Computed values

| compound | symmetry | case | method | result | measured |
|---|---|---|---|---|---|
| Cd5SeS4 | I-4m2 | - | r2SCAN+rVV10 | D_calc 4.98 g/cm^3; energy relative to the most stable decomposition products 5 meV/atom; cohesive energy of the solid 2.93 eV atom⁻¹ | - |
| LuInO3 | Ibca | - | G0W0 from r2SCAN | bandgap calculated with G0W0 4.08 eV | - |
| Zr3Te2 | I4/mmm | - | r²SCAN | elastic shear modulus 29 GPa; elastic modulus (E) 69 GPa | - |
| Y6Zn23 | Fm-3m | - | RPBE | E_ads(Cl) from RPBE -2.70 eV; energy of adsorption of Cl minus that of OH using the Hammer–Hansen–Nørskov revised PBE (RPBE) functional -0.502 eV | - |
| PdCu4 | P42/m | - | r²SCAN | formation enthalpy -0.07 eV atom⁻¹ | - |
| Cu2HgSnTe4 | I-42m | neutral Cu vacancy | r²SCAN | change in net magnetic moment per vacancy 0.00 Bohr magnetons | - |
| Na4TeO5 | P-1 | - | G0W0 from r2SCAN | bandgap calculated with G0W0 5.27 eV | - |
| Pm2InTe | Cmcm | - | r²SCAN | D_calc 7.16 g/cm^3; energy relative to the most stable decomposition products -16 meV/atom; Fermi-level density of states 0.50 per eV per atom | - |
| Ca3Tl2Ge3 | Pnma | - | r²SCAN | D_calc 6.05 g/cm^3; energy relative to the most stable decomposition products 118 meV/atom; cohesive energy of the solid 3.21 eV atom⁻¹; Fermi-level density of states 0.05 per eV per atom | - |
| tetragonal WSi2 | - | - | r²SCAN | calculated E_gap 0.00 eV | WSi2 (hexagonal, P6222): band gap 0.4 eV (film, thermal gap from intrinsic region above 800 K, metastable phase, sheet resistivity vs temperature) |
| CuZnZrTe3 | C2/m | - | r²SCAN | mean atomic volume 26.5 A^3/atom | - |
| BaPt2Ga5 | Immm | - | r²SCAN | formation enthalpy -0.70 eV atom⁻¹ | - |